First-principles data

According to HSE, La on the Zr site (La_Zr) in m-ZrO2 (charge +2, spin 3/2, about C1 symmetry, nucleus: Zr with 7 O at 2.01 to 2.35 Å, 7.51 Å from the atom with the most spin) (remark: a lower, rearranged state exists; the isotropic part is numerically unsure by about 3 MHz; the isotropic part lacks core polarization) has a smallest-magnitude principal value of the ⁹¹Zr hyperfine tensor of 4.20 MHz, a ⁹¹Zr hyperfine interaction tensor eigenvalue of second-largest magnitude of 5.25 MHz and a zirconium-91 principal hyperfine coupling (largest in magnitude) of 5.76 MHz.